Formula	System	Theory	Remark	Result
the reaction CH3Cl* → CH3* + Cl* on N-terminated ε-TaN(10-11)	-	RPBE//rev-vdW-DF2	not checked against measurements	reaction energy relative to isolated adsorbed species, without coadsorbate interactions -2.48 eV
*CH₃CH₂CH₂CH₂ → *CH₃CH₂CH₂CH + *H over Ru(101̄5)	-	r²SCAN+rVV10//rev-vdW-DF2	not checked against measurements	reaction energy relative to isolated adsorbed species, without coadsorbate interactions -0.22 eV
clean Cu(111) surface	reaction [C6H12S]H* + RuO4 → [C6H12S]ORuO2(OH)* at a full inhibitor layer of hexanethiol (bound by HexSH → C6H13S* + ½ H2; 6.1 per nm²), slab cell with a surface area of 1.48 nm²	r²SCAN+rVV10	not checked against measurements; other bonds change too	ΔE_rxn (separated reactants → adsorbed products) -1.80 eV
loss of one H atom from adsorbed CH₃CHCH to the surface, forming CH₂CHCH* and H*, on Al-terminated RuAl(100)	-	rev-vdW-DF2	not checked against measurements	reaction energy relative to isolated adsorbed species, without coadsorbate interactions 0.10 eV
OH-terminated amorphous SiO₂ (4.1 OH nm⁻²)	reaction SiMe(NMe2)3 → SiC7H21N3(H)* (in which the surface's O-H bond parts, with what it took from the surface in brackets; SiMe(NMe2)3 = tris(dimethylamino)(methyl)silane), slab cell with a surface area of 1.45 nm²	rev-vdW-DF2//r²SCAN+rVV10	not checked against measurements; one patch of a glass that a learned potential made; the reference surface relaxed to a lower form; the slab has a lower form	ΔE_rxn (separated reactants → adsorbed products) -1.43 eV
Si₀.₅Ge₀.₅(100)-(2×1) slab with every dimer atom bonded to a single F	etch step F(g) → F (on its neighbour Si), with the surface's Si-Si parted (the first reaction of F• near the Ge-Si dimer bond of (*Ge)2(*SiF)GeF), A = 1.22 nm² per surface cell	r²SCAN+rVV10	not checked against measurements; a structure isn't fully relaxed; its electronic state is in doubt; one random arrangement of the alloy	energy of the product relative to the separated reactants -3.73 eV
HBr_ads → Br_ads + H_ads step on Si-terminated TiSi₂(111) with the C54 structure	-	rev-vdW-DF2	not checked against measurements	reaction energy relative to isolated adsorbed species, without coadsorbate interactions -1.18 eV
surface step RuH₂(PF₃)₂(ads) → RuH₂(PF₃)(ads) + PF₃(ads) on CsCl-structured RuSi(110) with mixed Ru/Si termination	-	optB88-vdW//rev-vdW-DF2	this method puts whole depositions too far uphill	reaction energy relative to isolated adsorbed species, without coadsorbate interactions 0.02 eV
reaction W(C6H6)* → W(cyclo[CCHCHCHCHCH])* + H* on Si-terminated tetragonal WSi2(112)	-	optB88-vdW//rev-vdW-DF2	this method puts whole depositions too far uphill	reaction energy relative to isolated adsorbed species, without coadsorbate interactions -0.28 eV
elementary step CHNH₂* → NH₂* + CH* on CoSi(100) with mixed Co/Si termination	-	r²SCAN+rVV10//rev-vdW-DF2	not checked against measurements; the energy of spin polarization is rev-vdW-DF2's; the slab's lower magnetic state isn't used	reaction energy relative to isolated adsorbed species, without coadsorbate interactions -0.52 eV
elementary step Al(C₂H₅)₂F* → Al(C₂H₅)F* + C₂H₅* on NiAl(110) with mixed Al/Ni termination	-	optB88-vdW//rev-vdW-DF2	this method puts whole depositions too far uphill	reaction energy relative to isolated adsorbed species, without coadsorbate interactions 0.13 eV
*HCO → *CH + *O over W(110)	-	r²SCAN+rVV10//rev-vdW-DF2	not checked against measurements	reaction energy relative to isolated adsorbed species, without coadsorbate interactions -2.20 eV